First-principles data

When the aqueous [MnBr(H2O)5]⁺ ion (octahedral, S = 5/2) is calculated with ωB97M-V/SMD//B3LYP-D4 with no outer waters, the WBI of the Mn-Br bond is 0.31, the lowest Wiberg index between manganese and an aqua ligand is 0.13 and the max. WBI(Mn–OH2) is 0.14.